| Crystal | Space group | Case | Method | Remark | Total spin population on the Si atoms [electrons] | Total spin population on the W atoms [electrons] |
|---|---|---|---|---|---|---|
| diamond cubic Si | Fd-3m | interstitial W, charge +1, spin 1/2, about C3v symmetry | PBEsol on HSE06 geometries | sensitive to the k-mesh | 0.88 | 0.12 |